Calculated properties

polar orthorhombic (Pca21) Hf₀.₅Zr₀.₅O₂ with Ce on 6.25% of the cation sites, (111) film at +3% biaxial strain, one quasi-random Hf15Zr15Ce2O64 cell, uniform polarization reversal with oxygen crossing the cation planes, through Pbcm by r2SCAN+rVV10 (remark: not checked against measurements) -> switching barrier 168.6 meV per formula unit, energy of the reversed state relative to the start, with the dopants left in place -10.3 meV per formula unit, spontaneous polarization (half the charge switched along c) 76.1 μC/cm², spontaneous polarization (normal to the film) 42.9 μC/cm²
ZrO₂ (polar orthorhombic, No. 29) doped with Al and Ta on 3.12% and 3.12% of the cation sites respectively, stress-free, one quasi-random Zr30AlTaO64 cell, uniform polarization reversal through the tetragonal structure by HSE06 on r2SCAN+rVV10 geometries (remark: not checked against measurements) -> switching barrier 28.7 meV per formula unit